formula; case; theory; remark; result
slab model of the antipolar orthorhombic Pbca ZrO₂ (001) surface (free-standing, 4 cation layers); clean slab, indexed to a 10.1 × 5.3 × 5.1 Å bulk cell; PBEsol on r²SCAN+rVV10 geometries; "not checked against measurements; it may have no barrier to the lower form; only metastable"; "surface energy σ (mean of both faces) 1.66 J/m2; excess energy over the monoclinic bulk crystal (space group P21/c) 728.3 meV per cation; absolute electrostatic potential energy difference between the vacuum regions on either side of the slab 0.00 eV"
substrate-free HfO₂ film 8 cation layers thick, cut parallel to the (-101) plane of the monoclinic P21/c crystal; 35 Å² surface cell, 3 HF added to each of the top and bottom faces; r²SCAN+rVV10; not checked against measurements; "surface energy σ (mean of both faces, relative to the crystal and free HF at 0 K) -0.96 J/m2; relative energy (references: bulk monoclinic P21/c and free HF, 0 K) -260.8 meV per cation; [E(slab + n HF) − E(bare slab) − n E(HF)]/n -2.031 eV"
a free-standing (101) film of 2 cation layers cut from tetragonal (P42/nmc) Hf0.5Zr0.5O2; indexed on a 3.6 × 3.6 × 5.2 Å cell, Hf and Zr in alternate planes, with 4 H2O taken up on each face per 45 Å² cell; LDA on r²SCAN+rVV10 geometries; the same calculation in r2SCAN+rVV10 missed its lab check; "surface energy σ (mean of both faces, relative to the crystal and free H2O at 0 K) -0.67 J/m2; [E(slab + n H₂O) − E(bare slab) − n E(H₂O)]/n -1.449 eV"